Calculated properties

Crystal & Space group & Case & Method & Remark & Result & experiment \\
\hline
CoPdNi3 & Imm2 & under uniaxial strain of +1.2% in the [001] direction & PBEsol+DMFT & - & maximum PM-phase persistent d-shell moment 1.539 μB; largest instantaneous d-shell magnetic moment 1.853 μB; quasiparticle mass enhancement 3.276 & - \\
RbSeO2F & P21/m & under biaxial strain of +0.8% in the (001) plane & DFT-HSE06 & - & calculated lowest direct band-gap energy E_dir 5.234 eV; strain-induced change in total energy 0.173 meV atom⁻¹; mean biaxial stress (tension positive) 0.304 GPa & - \\
Zr2MoC2 & P4/mbm & - & DFT-r2SCAN & - & mean atomic volume 13 A^3/atom & - \\
Ge2SnS2Te & P-3m1 & - & DFT-HSE06 & - & calculated lowest direct band-gap energy E_dir 0.231 eV & - \\
CSe2 & Cmce & at 3 GPa & rVV10 & doubtful & direction-averaged hole mass mh (harmonic mean) 0.393 m0 & - \\
Zr2Al3 & Fdd2 & under biaxial strain of -2% in the (001) plane & DFT-r2SCAN & - & density of states within about 0.2 eV of the Fermi energy 0.501 states/eV per atom; strain-induced change in total energy 11.89 meV atom⁻¹; mean biaxial stress (tension positive) -5.305 GPa & - \\
Li2CaGeSe4 & I-42m & - & evGW@r²SCAN & - & calculated lowest direct band-gap energy E_dir 3.006 eV & - \\
MnPt9Au2 & P4/mmm & under biaxial strain of +0.75% in the (100) plane & DFT-PBEsol & - & c-axis length 11.93 Å; density 20.05 g/cc; mean nearest-neighbour (NN) spacing 2.740 Å; shortest center-to-vertex distance in the Mn coordination polyhedron 2.710 Å; longest Mn bond length in the first coordination shell 2.767 Å; lattice strain Δd/d0 of the (100) planes -1.033 % & - \\
ordered Cs0.5K0.5CaBi & P4mm & - & DFT-PBEsol & - & calculated lowest direct band-gap energy E_dir 1.075 eV & - \\
LiRa2ReO6 & Fm-3m & - & DFT-HSE06 & - & calculated bandgap energy 3.2 eV & - \\
hexagonal WO3 & P6/mmm & +2% equibiaxial strain in (11-20), other strain components zero & DD-RSH-CAM & - & calculated lowest direct band-gap energy E_dir 2.602 eV & unstrained WO3 (P21/c): smallest direct gap = 3.5 eV (direct optical gap, photoelectrochemical) \\
ordered Sn0.5Si3.5C & Cm & - & GFN1-xTB (tight binding) & - & density of states within about 0.2 eV of the Fermi energy 0.048 states/eV per atom & - \\
Tl2NbO3F & I4mm & under uniaxial strain of -0.5% in the [100] direction & DFT-r2SCAN & doubtful & electron effective mass m* 0.48 m0 & - \\
CdGeTeO6 & P-31c & - & MS0 & doubtful: it includes the strain energy of another functional's geometry & relative energy vs. P312 ordering -0.566 meV atom⁻¹ & - \\
CsCoTiO4 & Cm & - & PBE+U & - & net magnetic moment μ 0.0 Bohr magnetons per atom & - \\
NbNiMo4 & Cmmm & - & SevenNet-0 (machine-learned potential) & - & B0 206 GPa & - \\